At the DFT (r2SCAN) level, MgZnAl2 [I-4m2] shows a 3d orbital population per Zn atom (occupied states) of 9.9, a normalized first moment of the occupied Zn 3d projected density of states about E_F of -7.75 eV, a 3p orbital population per Al atom (occupied states) of 2.8 and a normalized first moment of the occupied Al 3p projected density of states about E_F of -3.75 eV.

According to r²SCAN+rVV10, triclinic C₉H₁₁N₃S₂ [P1̄] has a distance to the convex hull of 233 meV/atom, an atomization energy per atom of 4.62 eV atom⁻¹ and a ρ of 1.49 g cm⁻³.

As measured, Cu(NO3)2·6H2O (P-1) has a density of 2.074 g/cm³. At the r²SCAN+U+rVV10 level, triclinic Cu(NO₃)₂·6H₂O [P1̄] shows a distance to the convex hull of 0.0 meV/atom and a ρ of 2.22 g cm⁻³.

According to DFT (r2SCAN), Y7NiS5 [Cmcm] has an enthalpy of formation of -1.81 eV atom⁻¹.

At the hybrid DFT (HSE06) level, cubic KLi₃Ni₄F₁₂ [Im3̄] shows a theoretical minimum vertical gap between the valence and conduction bands of 6.34 eV.

At the r²SCAN+rVV10 level, C15H16N2 [P-1] shows a theoretical minimum vertical gap between the valence and conduction bands of 3.19 eV.

According to r²SCAN+U, triclinic Li₄FeO₄ [P1̄] has a shortest Fe–O distance of 1.77 Å and a shortest Li–O distance of 1.93 Å.

According to DFT (r2SCAN), the 193Ir Mössbauer spectrum of La2Ir [P42/mnm] has an Ir Mössbauer isomer shift with respect to iridium metal of 3.69 mm/s.

At the DFT (r2SCAN) level, Ba2Bi2Si4O13 [C2/c] shows an enthalpy of formation of -2.75 eV atom⁻¹.

According to r²SCAN shifted to the HSE06 gap, monoclinic Ca₃La₂N₄ [C2/m] has a theoretical offset of the absorption onset above the band gap of 0.15 eV, an optical absorption edge at 10 μm⁻¹ (direct transitions only) of 2.04 eV, a direct optical absorption coefficient α at λ = 589 nm of 13 per μm and a theoretical maximum power conversion efficiency of a 0.5 μm thick solar cell from direct absorption of 7.9 %.

According to DFT (r2SCAN), tetragonal Na₂CaBiH [P4/mmm] has a Bader partial charge averaged over Na sites of 0.80 e, a Bader partial charge averaged over Ca sites of 1.38 e, a Bader partial charge averaged over Bi sites of -2.13 e and a Bader partial charge averaged over H sites of -0.85 e.

At the DFT (r2SCAN) level, monoclinic Ba₇Sc₇F₃₄ [C2/m] shows a shortest Sc–F distance of 1.98 Å and a shortest Ba–F distance of 2.60 Å.